DFT results

[DFT (r2SCAN)] W₅HfTa₂ (P-4m2, #115): ρ = 18.00 g/cm³, avg. NN distance r_NN = 2.780 angstrom, lattice parameter a = 4.548 angstrom, cell parameter along the c axis = 6.509 angstrom, mean distance d_avg of the 8 nearest atoms from the Hf site = 2.826 angstrom